Simulation summary

According to r2SCAN+rVV10//rev-vdW-DF2, the reaction CHC* → C2* + H* on Al/Cu-terminated η2-CuAl(001) (axes b < c < a) (remark: the same calculation in rev-vdW-DF2 missed its lab check) has a transition-state energy relative to the adsorbed reactant of 0.87 eV.
According to optB88-vdW//rev-vdW-DF2, the reaction Rh(cod)(Cp)* → Rh(cod)* + (Cp)* on Rh(211) precovered with 7.9 NH per nm² (1.78 nm² cell, cod: 1,5-cyclooctadiene) (remark: the same calculation in rev-vdW-DF2 missed its lab check on clean surfaces' barriers) has a transition-state energy relative to the adsorbed reactant of 2.05 eV and a transition-state level on the energy profile, with the gas-phase reactant as zero of 0.82 eV.
According to r2SCAN+rVV10//rev-vdW-DF2, the step Ru(acac)2(CO)₂* → Ru(acac)2(CO)* + CO* on the (0001) face of ruthenium precovered by 23.9 B atoms per nm² (1.59 nm² cell, acac: acetylacetonate) (remark: the same calculation in rev-vdW-DF2 missed its lab check on clean surfaces' barriers; the surface itself rearranges; the barrier may be too high, as the path starts above the reactants' lowest state; the saddle has no imaginary mode on a rigid slab; the search may have missed a lower arrangement of the layer) has a transition-state energy relative to the adsorbed reactant of 1.13 eV.
At the RPBE//rev-vdW-DF2 level, the reaction MoO2Br2* → MoO2Br* + Br* on Mo(321) precovered with 10.8 H per nm² (1.11 nm² cell) (remark: it may split as it lands; a ligand has nearly left the adsorbed molecule; the layer rearranges into a higher form than its reference, and a lower one may exist) shows a transition-state energy relative to the adsorbed reactant of 0.17 eV.
At the r2SCAN+rVV10//rev-vdW-DF2 level, N₂* dissociation to 2 N* on NH/Ir(211) at a coverage of 9.1 NH/nm² (lateral cell area: 1.09 nm²) (remark: the same calculation in rev-vdW-DF2 missed its lab check on clean surfaces' barriers; the layer rearranges into a higher form than its reference, and a lower one may exist; the barrier may be too high, as the path starts above the reactants' lowest state) shows a transition-state energy relative to the adsorbed reactant of 2.49 eV.
According to optB88-vdW//rev-vdW-DF2, the reaction Al(C2H5)(EtCp)* → Al(C2H5)* + (EtCp)* on Al/Ru-terminated RuAl(110) (remark: the same calculation in rev-vdW-DF2 missed its lab check; an adsorbate's ring lies on the surface, and has nearly left its metal) has a transition-state energy relative to the adsorbed reactant of 0.25 eV.
At the r2SCAN+rVV10//rev-vdW-DF2 level, the reaction Al(acac)(CH3)2* → Al(CH3)2* + acac* on Al/Cu-terminated θ-CuAl2(101) (acac: acetylacetonate) (remark: the same calculation in rev-vdW-DF2 missed its lab check; the barrier may be far too high, as the path may not begin at the reactant's lowest pose; DFT didn't follow the whole path) shows a transition-state energy relative to the adsorbed reactant of 0.79 eV and a transition-state level on the energy profile, with the gas-phase reactant as zero of -0.53 eV.
According to optB88-vdW//rev-vdW-DF2, the reaction Zr(CH3O)(MeCp)* → Zr(CH3O)* + (MeCp)* on Si-terminated ZrSi2(021) (axes c < a < b) (remark: the same calculation in rev-vdW-DF2 missed its lab check; close to its periodic image, so may depend on the cell's size; the barrier may be too low, as DFT didn't follow the whole path; a much lower path may exist) has a transition-state energy relative to the adsorbed reactant of 1.89 eV.
At the rev-vdW-DF2 level, the reaction CH2C(CH)NCCHN* → CH2C(C)NCCHN* + H* on Co/Si-terminated CoSi2(110) (remark: this method missed its lab check) shows a transition-state energy relative to the adsorbed reactant of 1.51 eV.